A (001) slab of perovskite magnesium metagermanate (9.9 Å thick layer) was studied in DFT (LDA), where its surface energy σ equals 1.68 J m⁻².

A (100) slab of Ga3PAs2 (Imm2, No. 44) (5.9 Å thick layer) was studied in HSE06@PBE, where its electron affinity χ equals 4.65 eV.